Simulation summary

| Compound | Symmetry | System | Functional | Remark | Energy of formation [eV] |
|---|---|---|---|---|---|
| trigonal ordered CdSe$_{0.5}$Te$_{0.5}$ | P3m1, No. 156 | neutral point defect V$_{\mathrm{Te}}$, in-plane strain: +1.5% biaxial, plane: (0001), cell size: 36 atoms, μ$_{i}$ = μ$_{i}$(pure element) | PET-OMat-S+D3(BJ) (machine-learned potential) | - | 2.5 |
| 6H-perovskite LiBa$_{3}$Ru$_{2}$O$_{9}$ | - | neutral point defect V$_{\mathrm{Ba}}$ (site 2 of 2), 30 atoms per supercell, pure elements as reference | GGA-PBE | not the ground state; doubtful | 6.7 |
| triclinic ordered HfPtS$_{3.5}$Se$_{0.5}$ | P1, No. 1 | neutral point defect V$_{\mathrm{S}}$ (site 3 of 7), 24 atoms per supercell, pure elements as reference | optB88-vdW | doubtful: it includes the strain energy of another functional's geometry | 2.2 |
| trigonal LiCrAsBr | P3m1, No. 156 | neutral point defect Cr$_{\mathrm{Li}}$, 36 atoms per supercell, pure elements as reference | PET-OMat-S (machine-learned potential) | - | 2.2 |
| BiSb3S3Te3 | Cm | neutral S interstitial, 30-atom cell, from the pure elements | DFT-LDA | doubtful: it includes the strain energy of another functional's geometry | 0.5 |
| Ge5C | I-4m2 | neutral Ge vacancy (site 1 of 3), 30-atom cell, Ge-rich | PW91 | doubtful: it includes the strain energy of another functional's geometry | -0.3 |
| ZnS | Cm | neutral Zn vacancy (site 1 of 5), 30-atom cell, S-rich | DFT-LDA | doubtful: it includes the strain energy of another functional's geometry | 2.5 |
| tetragonal Li$_{6}$ZnO$_{4}$ | P4$_{2}$/nmc, No. 137 | neutral point defect Zn$_{\mathrm{Li}}$ (site 2 of 2), 44 atoms per supercell, pure elements as reference | DFT-LDA | doubtful: it includes the strain energy of another functional's geometry | 3.3 |